First-principles data

* atomic I adsorbed on Si/Ti-terminated C54-TiSi2(131) (axes a < b < c): RPBE//rev-vdW-DF2 (remark: the same calculation in rev-vdW-DF2 missed its lab check on binding energies) adsorption free energy in the harmonic approximation at 200 °C and 10 Pa -1.71 eV, adsorption free energy in the harmonic approximation at 300 °C and 10 Pa -1.50 eV, adsorption free energy in the harmonic approximation at 400 °C and 10 Pa -1.30 eV